First-principles data

Crystal; System; Theory; Remark; Minimum N-Cu internuclear distance [Å]; Q_Bader of solute N [e]; Segregation-induced normal expansion of the grain boundary, relative to the undecorated boundary [Å]
nitrogen impurity at a Σ13 (431)/[-111] symmetric tilt grain boundary in face-centered cubic copper; interstitial, 1.02 solute atoms per nm²; r2SCAN meta-GGA; the solute changed the boundary's structure; 2.02; -1.23; 0.04